DFT results

substitutional Si on the C site near the SiO2/4H-SiC(1-100) interface, at a depth of 1.9 Å in the 4H-SiC from interface 1, site bound to 4 Si; HISS (remark: one site in one model; one charge is only metastable; the same calculation in HSE06 missed its lab check); Et − Ev (+2/+1), 4H-SiC: -0.40 eV